Calculated properties

At the HSE06 level, a Ga vacancy near the interface of Al2O3 on As-terminated In0.5Ga0.5As(001) (2.4 Å into the In0.5Ga0.5As from interface 2, the lower As-terminated (001) face of In0.5Ga0.5As against Al2O3, at a site bonded to 4 As) (remark: one site in one model; the defect moves or rebonds away from this site) shows a spin-only total magnetic moment of the supercell, charge state +2 of 1 Bohr magnetons, a d_min(As–As) across the vacancy, q = +2 of 2.42 angstrom and a Hirshfeld spin population of the most spin-polarized atom, As, charge state +2 of 0.47 Bohr magnetons.

At the HSE06 level, oxygen interstitial near the interface between orthorhombic HfO2(100) and amorphous SiO2 (0.1 Å into the orthorhombic HfO2 from interface 1, bonded to 1 Hf + 1 O at charge +1, bonded to 1 Hf + 1 Si at charge -2) (remark: one site in one model) shows a spin-only total magnetic moment of the supercell, charge state 0 of 0.00 Bohr magnetons, an O–O bond length, the shortest bond of the O atom, in charge state 0 of 1.420 angstrom and a Q(O) from IAO analysis, charge state 0 of -0.38 e.

At the HSE06 level, an O vacancy with added S near the interface of amorphous Al2O3 on amorphous InGaZnO4 (0.7 Å into the amorphous InGaZnO4 from interface 2) (remark: one site in one model; the passivant doesn't stay bonded at the defect; its depth differs with its charge) shows a spin-only total magnetic moment of the supercell, charge state +5 of 1 Bohr magnetons, a d_min of the S atom (bond to O, q = +5) of 1.495 angstrom, a Q(S) from IAO analysis, charge state +5 of 1.26 e and a Hirshfeld spin population of the most spin-polarized atom, S, charge state +5 of 0.50 Bohr magnetons.

At the HSE06 level, a regular Si-Si bond with added OH near the interface of Si4O5N2 on Si(001) (Si side of interface 1, d = 1.0 Å) (remark: one site in one model; the defect moves or rebonds away from this site) shows a spin-only total magnetic moment of the supercell, charge state -1 of 0.00 Bohr magnetons.

According to HSE06, interstitial O near the interface of amorphous HfO2 on amorphous InGaZn4O7 (0.1 Å into the amorphous HfO2 from interface 2, bonded to 1 O at charge +2, bonded to 2 Hf + 1 In at charge -2) (remark: one site in one model) has a spin-only total magnetic moment of the supercell, charge state 0 of 0.00 Bohr magnetons, an O–O bond length, the shortest bond of the O atom, in charge state 0 of 1.451 angstrom and a Q(O) from IAO analysis, charge state 0 of -0.44 e.